{"formula": "triclinic C7H9NO2", "sg": "P-1, #2", "xc": "r2SCAN+rVV10", "electric field gradient (EFG) Vzz at nitrogen nuclei [×10²¹ V/m²]": -7.88, "ηQ(N)": 0.12, "N quadrupolar coupling constant CQ (absolute value) [MHz]": 3.90, "highest NQR transition frequency for N [MHz]": 3.04}
{"formula": "NpCoBeP2", "sg": "I-4m2", "xc": "r²SCAN", "electric field gradient (EFG) Vzz at cobalt nuclei [×10²¹ V/m²]": 1.99, "ηQ(Co)": 0.26, "Co quadrupolar coupling constant CQ (absolute value) [MHz]": 20.3, "highest NQR transition frequency for Co [MHz]": 4.31, "electric field gradient (EFG) Vzz at beryllium nuclei [×10²¹ V/m²]": 0.11, "ηQ(Be)": 0.34}
{"formula": "orthorhombic Ca2Mg3Sn4", "sg": "Cmce, #64", "xc": "r²SCAN", "electric field gradient (EFG) Vzz at calcium nuclei [×10²¹ V/m²]": 0.50, "ηQ(Ca)": 0.92, "Ca quadrupolar coupling constant CQ (absolute value) [MHz]": 0.496, "highest NQR transition frequency for Ca [MHz]": 0.097}
{"formula": "orthorhombic Cs2Se2S", "sg": "Cmc21, #36", "xc": "r2SCAN+rVV10", "electric field gradient (EFG) Vzz at selenium nuclei [×10²¹ V/m²]": 62.7, "ηQ(Se)": 0.07, "electric field gradient (EFG) Vzz at sulfur nuclei [×10²¹ V/m²]": -27.4, "ηQ(S)": 0.46, "S quadrupolar coupling constant CQ (absolute value) [MHz]": 46.0, "highest NQR transition frequency for S [MHz]": 23.8}
{"formula": "orthorhombic Rh8SbTe2", "sg": "Immm, #71", "xc": "r²SCAN", "electric field gradient (EFG) Vzz at antimony nuclei [×10²¹ V/m²]": -1.29, "ηQ(Sb)": 0.61, "Sb quadrupolar coupling constant CQ (absolute value) [MHz]": 16.9, "highest NQR transition frequency for Sb [MHz]": 4.76, "electric field gradient (EFG) Vzz at tellurium nuclei [×10²¹ V/m²]": 6.95, "ηQ(Te)": 0.30}
{"formula": "tetragonal TbNiSb2", "sg": "P4/nmm, #129", "xc": "r²SCAN", "electric field gradient (EFG) Vzz at nickel nuclei [×10²¹ V/m²]": 1.08, "ηQ(Ni)": 0.00, "Ni quadrupolar coupling constant CQ (absolute value) [MHz]": 4.25, "highest NQR transition frequency for Ni [MHz]": 2.12}
{"formula": "PdCrSbO6", "sg": "P42nm", "xc": "r2SCAN+U", "electric field gradient (EFG) Vzz at chromium nuclei [×10²¹ V/m²]": 1.38, "ηQ(Cr)": 0.49, "Cr quadrupolar coupling constant CQ (absolute value) [MHz]": 5.00, "highest NQR transition frequency for Cr [MHz]": 2.60, "electric field gradient (EFG) Vzz at antimony nuclei [×10²¹ V/m²]": -5.63, "ηQ(Sb)": 0.86}
{"formula": "monoclinic KCdSbTe3", "sg": "P21/m, #11", "xc": "r2SCAN+rVV10", "electric field gradient (EFG) Vzz at potassium nuclei [×10²¹ V/m²]": 0.31, "ηQ(K)": 0.15, "K quadrupolar coupling constant CQ (absolute value) [MHz]": 0.454, "highest NQR transition frequency for K [MHz]": 0.228, "electric field gradient (EFG) Vzz at cadmium nuclei [×10²¹ V/m²]": -2.96, "ηQ(Cd)": 0.63}